Simulation summary

InGaZnO4 in a low-density amorphous state at 5.53 g/cm³, O atom (bonded to 1 In and 2 Ga; 3.65 Å from the defect) at an O vacancy holding two H (charge +2; as one H on metal and a hydroxyl; the missing O was bonded to 1 Ga and 2 Zn; nearest metals Ga at 2.1 Å, Zn at 2.2 Å, Zn at 2.5 Å, Zn at 3.3 Å and Ga at 3.9 Å) / DFT-r2SCAN (remark: not checked against measurements; a learned potential made the glass; without the cell's charged background, about 0.2 eV higher per unit of positive charge; with the core hole its sign may differ) / initial-state O 1s core-level binding energy shift relative to the O average in the defect-free film 0.24 eV / initial-state chemical shift of the O 1s XPS binding energy from the same atom's defect-free value 0.02 eV